Q: What does r2SCAN with semicore states give for a Ga atom (bonded to 5 O at 1.89 to 2.10 Å) in a-InGaZnO4 (cooling rate 3 K/ps) (no defects, quench #1) (remark: such values missed their lab check; a learned potential made the glass)?
A: The ⁷¹Ga quadrupole coupling constant (C_Q) is -12.3 MHz.

Q: What does r2SCAN with semicore states give for a Ga atom (bonded to 5 O at 1.86 to 2.09 Å) in Ga2O3 in the amorphous phase (no defects, quench #3) (remark: such values missed their lab check; a learned potential made the glass)?
A: The ⁷¹Ga quadrupole coupling constant (C_Q) is 16.4 MHz.

Task: estimate the r2SCAN with semicore states result for a Ga atom (bonded to 4 O at 1.80 to 1.89 Å) (the higher in coupling of 2 such) in amorphous In-Ga-O with In:Ga = 2:1 (no defects, quench #1) (remark: such values missed their lab check; a learned potential made the glass).
Answer: ⁷¹Ga quadrupole coupling constant (C_Q) 20.9 MHz

Q: What does r2SCAN with semicore states give for a Ga atom (bonded to 4 O at 1.83 to 1.86 Å) in amorphous In-Ga-Zn oxide (In:Ga:Zn = 2:2:1) (defect-free, quenched sample 1) (remark: such values missed their lab check; a learned potential made the glass)?
A: The ⁷¹Ga quadrupole coupling constant (C_Q) is -15.2 MHz.